Calculated properties

Within PW91, trigonal CdMgCs₂Br₆ [P-3m1] (remark: doubtful: it includes the strain energy of another functional's geometry) is found to have an energy of mixing from CsCdBr3 and CsMgBr3 in the P63/mmc structure of 1.669 meV/atom.